Simulation summary

Ba2PdAgC in P4/mmm | r2SCAN | density: 6.129 g/cc | mean nearest-neighbor separation: 2.667 angstrom | a: 5.896 angstrom | c: 3.905 angstrom | average Pd-site bond length (2 nearest neighbors): 1.952 angstrom
Nb2Co3Rh3 in Fmmm | r2SCAN | density: 10.58 g/cc | mean nearest-neighbor separation: 2.646 angstrom | a: 7.475 angstrom | unit-cell parameter b: 7.492 angstrom | c: 7.525 angstrom | average bond length from Rh to its 12 closest atoms: 2.651 angstrom
Ra3CaO4 in Cmmm | r2SCAN | density: 7.704 g/cc | mean nearest-neighbor separation: 2.651 angstrom | a: 7.806 angstrom | unit-cell parameter b: 11.00 angstrom | c: 3.925 angstrom | average Ca-site bond length (6 nearest neighbors): 2.627 angstrom
BaPdAlSi2 in I-4m2 | r2SCAN | density: 5.388 g/cc | mean nearest-neighbor separation: 2.720 angstrom | a: 4.336 angstrom | c: 10.72 angstrom | average Ba-site bond length (16 nearest neighbors): 3.389 angstrom
Sc4N2SbTe in P-6m2 | PBEsol | density: 5.749 g/cc | mean nearest-neighbor separation: 2.428 angstrom | a: 3.358 angstrom | c: 13.52 angstrom | average N-site bond length (6 nearest neighbors): 2.251 angstrom
Te2Se in Cmcm | r2SCAN+D3(BJ) | density: 5.906 g/cc | mean nearest-neighbor separation: 2.830 angstrom | a: 5.786 angstrom | unit-cell parameter b: 8.118 angstrom | c: 8.002 angstrom | shortest interatomic distance involving Te: 2.798 angstrom
Mg4Se3O5 in R3 | r2SCAN | density: 4.127 g/cc | mean nearest-neighbor separation: 1.896 angstrom | a: 7.747 angstrom | c: 9.617 angstrom | average distance from O to the nearest atom: 1.749 angstrom | average distance from Se to the nearest atom: 1.892 angstrom
SnPb3S3Se in Cm | PBEsol | density: 7.370 g/cc | mean nearest-neighbor separation: 2.916 angstrom | a: 13.86 angstrom | unit-cell parameter b: 4.178 angstrom | c: 7.237 angstrom | β (conventional cell): 100.0 °
YNi2In4 in I4/mmm | r2SCAN | density: 8.091 g/cc | mean nearest-neighbor separation: 2.845 angstrom | a: 7.071 angstrom | c: 5.464 angstrom | average In-site bond length (11 nearest neighbors): 2.986 angstrom
MgMo2Se4 in Fd-3m | r2SCAN (remark: not the ground state) | density: 5.282 g/cc | mean nearest-neighbor separation: 2.601 angstrom | a: 11.02 angstrom | average Se-site bond length (4 nearest neighbors): 2.630 angstrom
BaZrAs2 in P63/mmc | r2SCAN | density: 5.861 g/cc | mean nearest-neighbor separation: 2.900 angstrom | a: 4.087 angstrom | c: 14.82 angstrom | average Zr-site bond length (6 nearest neighbors): 2.786 angstrom
TeO2 in Pmc21 | r2SCAN+D3(BJ) | density: 5.767 g/cc | mean nearest-neighbor separation: 1.876 angstrom | a: 5.344 angstrom | c: 7.820 angstrom | average bond length from Te to its 3 closest atoms: 1.909 angstrom [experiment: TeO2 (paratellurite, P41212): density = 6 g/cm³ (293 K)]